First-principles data

GGA-PBEsol run on orthorhombic Mg2Zn2S3Te in Amm2, orthorhombic finished: computed energy band gap = 0.95 eV